Simulation summary

## one added water molecule (whole or as two hydroxyls) in amorphous In-Ga oxide (In:Ga = 3:1), mean over sites beside voids, Fermi level at the conduction band minimum, against water vapour
DFT (r2SCAN) results
remark: a learned potential made the glass; not checked against measurements, and a related check on crystals missed; without dispersion
formation energy (charge 0, as two hydroxyls): -1.13 eV
formation energy (charge 0, as a whole molecule): -0.50 eV

## Cu at the coincidence interface of Mo(110) with O-terminated α-quartz SiO2(0001), one solute atom per 1.19 nm², matched at 17:6 surface cells, rotated by 4.7°, SiO2 strained by -0.9% and -4.3%
RPBE results
remark: the same calculation in r2SCAN missed its lab check; an idealized interface, with no sites tried inside the SiO2; the partner has distorted; the conductor would break within itself first; the fracture surfaces are metastable; the bare oxygen-rich face may have a lower form
Rice-Wang strengthening energy per solute atom (positive = strengthening, negative = embrittling), solute remaining on the Mo surface: -1.11 eV

## gas-phase reaction H2O + cyclo[OSiH2OSiH2OSiH2] → HOSiH2OSiH2OSiH2OH, second reactant: a molecular model of a siloxane ring of three Si; surface modeled: silica
PBE0-D3(BJ)//ωB97X-D3(BJ) results
remark: not checked against measurements
enthalpy of reaction at 298 K: -22.1 kJ mol⁻¹

## baddeleyite-type hafnium(IV) oxide, pair made of the nitrogen interstitial and a sulfur-for-oxygen substitution, q = -3, 3-fold coordinated O site, host O–Hf bond lengths 2.04–2.14 Å
DFT (r2SCAN) results
remark: such values missed their lab check
initial-state O 1s core-level binding energy shift relative to the pristine crystal for an atom 4.1 Å from the defect center: -0.74 eV
initial-state O 1s core-level binding energy shift relative to the pristine crystal for an atom 4.2 Å from the defect center: -0.91 eV
initial-state O 1s core-level binding energy shift relative to the pristine crystal for an atom 4.8 Å from the defect center: -0.60 eV
initial-state O 1s core-level binding energy shift relative to the pristine crystal for an atom 5.2 Å from the defect center: -1.11 eV

## OH-terminated amorphous SiO2 (4.1 OH nm⁻²), reaction O-[C8H11O2Si]* + MoO2Cl2 → O-MoOCl2(O[C8H11O2Si])* at a full inhibitor layer of trimethoxy(phenyl)silane (bound by SiPh(OMe)3 + H* → SiC8H11O2* + CH4O; 2.1 per nm²), less one molecule per cell,, 10 Pa gas pressure, 1.45 nm² cell
transition-state theory on HSE06-D3(BJ)//r²SCAN+rVV10 results
remark: not checked against measurements; one patch of a glass that a learned potential made; the product can fall back, so it assumes a further step that takes 1 s; the reference layer relaxed to a lower form; the slab has a lower form; with estimated vibrations
log10 of the net turnover frequency in s⁻¹ at 250 °C, neglecting competing reactions: -12.6
log10 of the net turnover frequency in s⁻¹ at 400 °C, neglecting competing reactions: -12.8
log10 of the net turnover frequency in s⁻¹ at 550 °C, neglecting competing reactions: -13.0

## the gas-phase ion-pair formation e⁻ + GaMe2(GeH3) → GaMe2⁺ + GeH3⁻ + e⁻
ωB97M-V//ωB97X-D3(BJ) results
remark: not checked against measurements
thermodynamic threshold energy at 0 K: 7.10 eV

## H2O/2OH defect from one additional water molecule in amorphous In-Ga-Zn-O (cation composition 1:3:6), at a site beside a void where it rests at charge 0 as two hydroxyls, with O bonded to Ga at 1.93 Å, Zn at 2.18 Å, In at 2.28 Å, and O bonded to Zn at 2.00 Å, Zn at 2.08 Å, Ga at 2.12 Å, Fermi level at the conduction band minimum, against water vapour
HISS results
remark: a learned potential made the glass; not checked against measurements, and a related check on crystals missed; without dispersion; one site in one model
energy of formation for charge state 0: -1.17 eV

## SiHI3 adsorbate on NiSi2(111), Si-terminated
rev-vdW-DF2 results
remark: this method missed its lab check on binding energies
harmonic Gibbs free energy of adsorption at 10 Pa and 200 °C: 0.66 eV
harmonic Gibbs free energy of adsorption at 10 Pa and 300 °C: 0.93 eV
harmonic Gibbs free energy of adsorption at 10 Pa and 400 °C: 1.20 eV

## gas-phase ligand-exchange reaction TiI4 + AlH(CH3)2 → TiHI3 + Al(CH3)2I
ωB97X-D3(BJ) results
Δ_rS(298 K, 1 bar): 25.8 J/(mol K)
zero-point energy correction to the reaction enthalpy: 1.0 kJ mol⁻¹

## gaseous AlCl(OH), name: chloro(hydroxo)aluminium
CCSD(T)//ωB97X-D3(BJ) results
remark: not checked against measurements
ionisation energy (vertical): 8.49 eV
adiabatic ionization energy (AIE): 7.55 eV
vertical electron affinity: 1.51 eV
AEA: 1.97 eV
vertical detachment energy of the anion: 2.55 eV

## clean C54-TiSi2(001) surface, reaction MoO2Cl2 → MoO2Cl2* (between the inhibitors) at a full inhibitor layer of pyridine (bound by pyridine → C5H4N* + H*; 3.8 per nm²), lateral cell area: 1.57 nm²
r²SCAN+rVV10 results
remark: not checked against measurements; a lower path may exist; the adsorbed precursor is ionized, so this holds only at about one per cell; the slab has a lower form; the top may be a constrained point on the way into the layer
transition-state energy relative to the adsorbed state: 0.21 eV

## amorphous Si3N4 with 4.3 NH2 and 4.3 NH per nm², reaction [C4H7O2]* + MoCl5 → Cl* + [C4H7O2]MoCl4 at a full inhibitor layer of butanoic acid (bound by nPrCOOH + NH2* → C4H7O2* + NH3; 4.3 per nm²), less one molecule per cell,, 1.16 nm² cell
HSE06-D3(BJ)//r²SCAN+rVV10 results
remark: not checked against measurements; an unconfirmed saddle; its edge-sharing tetrahedra may be unusually reactive; one patch of a glass that a learned potential made; the slab has a lower form
transition-state level, with the zero of energy at the separated reactants: 1.25 eV
transition-state energy relative to the adsorbed state: 2.24 eV

## the gas-phase ion-pair formation e⁻ + BCl3(NH3) → BCl2(NH3)⁺ + Cl⁻ + e⁻
CCSD(T)//ωB97X-D3(BJ) results
remark: not checked against measurements
thermodynamic threshold energy at 0 K: 7.02 eV

## 4H-carborundum (space group P63mc, hexagonal), pair made of a vacant silicon site and a vacant carbon site, 4H polytype, -2 charge state, Si site with 4 C neighbors at 1.88–1.89 Å and C site with 4 Si neighbors at 1.88–1.90 Å
DFT (r2SCAN) results
remark: the vacancy's electrons may be shared out unevenly
Si Bader charge averaged over 3 atoms located 2.4 Å from the center of the defect: 2.13 e
C Bader charge averaged over 3 atoms located 2.5 Å from the center of the defect: -2.61 e
net Bader charge of one carbon atom located 3.2 Å from the centre of the defect: -2.71 e
Si Bader charge averaged over 6 atoms located 3.2 Å from the center of the defect: 2.74 e
Si Bader charge averaged over 3 atoms located 3.8 Å from the center of the defect: 2.74 e

## InGaZnO4 (indium gallium zinc oxide) (space group P2/m, monoclinic), platinum-for-gallium substitution, Ga and Zn ordered in rows, charge 0, spin 1/2, about Cs symmetry, nucleus: In with 6 O at 2.14 to 2.23 Å, 3.64 Å from the atom with the most spin, mean of 2 alike
hybrid DFT (HSE06) results
remark: the isotropic part lacks core polarization
A_iso(¹¹⁵In): -3.57 MHz
b(¹¹⁵In) (A∥ = a + 2b): 0.27 MHz

## (benzene)(1,3-cyclohexadiene)ruthenium adsorbed on amorphous Al2O3 with 7.2 OH per nm², coverage 0.90 per nm², intact
HSE06-D3//r²SCAN+rVV10 results
remark: not checked against measurements; one small patch, and a learned potential made the glass; the surface is metastable, as it has a lower form
energy of adsorption, negative when adsorption is favorable: -1.09 eV